DFT results

Calculations on a (100) slab of orthorhombic AlZn2Pt5 (Pbam) (slab thickness = 10.8 Å) with r2SCAN+SOC yield a theoretical band gap of 0.00 eV.

With SevenNet-l3i5 (machine-learned potential), we obtain for a neutral calcium monovacancy (V(Ca)) in tetragonal AuPd3Ca2Si4 (P-4m2) (40-atom cell, μi = μi(pure element)) a formation energy of 2.98 eV.

With r2SCAN meta-GGA, we obtain for a (100) slab of orthorhombic NiPS (Pca2_1) (slab thickness = 10.9 Å) a surface energy of 0.47 J/m².

Calculations on P substituting for Ge (site 4 of 4) in Si5CGe4 (P1) (1 in 12) with PET-OMAD-S (machine-learned potential) (remark: doubtful: the cells may differ in a second way, such as a distortion that only some of them made, so their differences needn't come from the stated change) yield a substitution energy of 0.04 eV.

With HSE06 hybrid DFT, we obtain for a neutral O vacancy (next to 1 Te) in SrTeO4 (C2/c) (24-atom cell) a theoretical gap between filled and empty levels of 3.634 eV.

Calculations on tin at the antimony position (Sn(Sb)) (next to 2 Nb and 8 Ti) in monoclinic CrNb2Ti8Sb5 (C2) (1 out of 10) with OFR2 (remark: doubtful: it includes the strain energy of another functional's geometry) yield a substitution energy of 0.51 eV.

With r2SCAN+SOC, we obtain for a (100) slab of monoclinic GaCuPt4 (C2/m) (slab thickness = 22.0 Å) (remark: doubtful: it includes the strain energy of another functional's geometry) a surface energy of 1.82 J/m².

With rVV10, we obtain for a two-dimensional (2D) nanosheet of monoclinic ReMo2Se6 (Cm) (layer count 2) a density of states within about 0.2 eV of the Fermi level of 0.523 states/eV per atom.